[MACE-MPA-0 (machine-learned potential)] Pb4Zn3SnSe4Te4 (space group C2/m): Hill shear modulus = 16.13 GPa, isotropic Young's modulus in the Voigt–Reuss–Hill (VRH) scheme = 40.18 GPa, highest zone-center phonon frequency of the computed cell = 220.1 cm⁻¹, Poisson's ratio νH in the Hill approximation = 0.245, isotropic aggregate VP = 2.611 km s⁻¹, transverse wave speed cT in a polycrystalline solid = 1.517 km s⁻¹
[SG4] La4AsTe3(10-10) surface (space group R-3m, #166), 3.8 Å thick (remark: doubtful: it includes the strain energy of another functional's geometry): surface energy γ = 0.93 J m-2
[GAM] Ca4Po3Te (space group Pm-3m, #221): enthalpy of formation = -1.05 eV per atom
[SevenNet-0 (machine-learned potential)] CsBi2F7 (space group Cmmm): incompressibility = 42 GPa
[r2SCAN] InN (space group P42/mnm): density = 6.540 g/cm3, nearest-neighbor distance averaged over all atoms = 2.135 Å, unit-cell parameter a = 6.069 Å, lattice parameter c = 3.552 Å, average distance from In to its 4 nearest neighbors = 2.166 Å; vs observed: InN (P63mc): density = 6.81 g/cm³ (298 K)
[LDA] NiPtCoSi3 (space group R3m, #160), neutral platinum-site vacancy (V(Pt)), 24-atom supercell, elemental reference states (remark: doubtful: it includes the strain energy of another functional's geometry): ΔEf = 2.11 eV
[vdW-DF-cx] Sr2SiO4 (strontium orthosilicate) (space group Fddd, #70), tin substituting for silicon (Sn(Si)), substituted fraction x = 1/6 (remark: doubtful: it includes the strain energy of another functional's geometry): energy of substitution = 5.05 eV
[LDA] Sr2Au3Ga6 (space group P31m): average DOS within approximately ±0.4 eV of the Fermi level = 0.410 states/eV per atom
[r2SCANh] BiIrSc2O8 (space group Cmmm, #65) (remark: not the ground state): calculated widest DOS gap near the Fermi level EF = 1.284 eV, calculated E_LUMO − E_HOMO = 1.284 eV, highest spin moment of any atom = 1.186 Bohr magnetons
[HSE12s] NiMg2Si(10-10) surface (space group P63/mmc, #194), 3.5 Å thick (remark: doubtful: it includes the strain energy of another functional's geometry): surface energy γ = 1.15 J m-2
[HSE06] Nb7Ti(100) surface (space group I4/mmm, #139), 6.9 Å thick: average DOS within approximately ±0.2 eV of the Fermi level = 0.982 states/eV per atom
[r2SCAN+D3(BJ)] SnCd3Se4(100) surface (space group I-42m, #121), 6.2 Å thick (remark: doubtful: it includes the strain energy of another functional's geometry): surface energy γ = 0.64 J m-2
[PBEsol] Mn2PAs (space group Pmn21): incompressibility = 176 GPa
[r2SCAN] Pd6Au5Al (space group Immm): volume = 15.9 A^3/atom
[r2SCAN] In3Au4Ba2Sb (space group C222, #21), cadmium substituting for indium (Cd(In)) (5-fold site), substituted fraction x = 1/9: unit-cell parameter a = 7.040 Å, b-axis length = 7.035 Å, lattice parameter c = 10.77 Å, doped-site bond distance d_avg, averaged over the 5 nearest neighbours = 2.796 Å, relative change in mean atomic volume = 0.099 %
[r2SCAN+D3(BJ)] BiInSb6Te12 (space group P1), Cd substituting for Sb (site 4 of 6), 1 in 12: calculated widest DOS gap near the Fermi level EF = 0.307 eV, calculated E_LUMO − E_HOMO = 0.000 eV
[LDA] V2MgO2F8 (space group C2/m, #12), isolated sheet, 1-layer-thick film: calculated band gap = 3.38 eV
[r2SCAN] GaIr3Hf3Ge2(10-10) surface (space group P-62m, #189), 11.3 Å thick: nearest-neighbor distance averaged over all atoms = 2.596 Å, geometric slab thickness excluding atomic radii = 10.18 Å, shortest interatomic distance = 2.486 Å
[PBEsol] In5PAs2Sb2 (space group I-4m2): Hill shear modulus = 23.74 GPa, isotropic Young's modulus in the Voigt–Reuss–Hill (VRH) scheme = 61.79 GPa, stiffness matrix element C11 = 88.64 GPa, stiffness matrix element C12 = 27.36 GPa, stiffness matrix element C13 = 41.42 GPa, stiffness matrix element C33 = 69.88 GPa
[PBEsol] GaNiO3, thin film exposing the (001) face, ~9 Å slab cut parallel to the {0001} planes of the hexagonal parent structure: E_vac − E_CBM = 5.13 eV
[r2SCAN] In2Sc3YN6 (space group P-3m1, #164), neutral nitrogen-site vacancy (V(N)) (next to 3 In and 3 Sc), supercell size: 36 atoms: average displacement of first-nearest-neighbor atoms away from the defect site = 0.059 Å, maximum atomic displacement in the host lattice = 0.139 Å
[r2SCAN] Al2PdZr2 (space group P4/mbm, #127): calculated band gap = 0.00 eV
[r2SCAN] Al7P3AsSb3 (space group R3m, #160), sulfur substituting for phosphorus (S(P)) (site 2 of 3), substituted fraction x = 1/9 (remark: doubtful): total spin magnetic moment of the cell = 0.250 Bohr magnetons, highest spin moment of any atom = 0.012 Bohr magnetons
[MACE-MPA-0 (machine-learned potential)] MgP2 (space group Cmce, #64), tellurium substituting for phosphorus (Te(P)) (4-fold site), substituted fraction x = 1/24: energy of substitution = 0.72 eV